According to r2SCAN, Pt₃Ge₂ [Cmcm] has a theoretical density of 14.99 g/cm^3, an E_hull (compound itself excluded from the hull) of 10 meV per atom, a cohesive energy of 5.40 eV/atom and a D(E_F) of 0.36 per eV per atom.
According to r2SCAN+U, La2FeAlO6 [R-3] has a net magnetization of 0.00 Bohr magnetons per atom.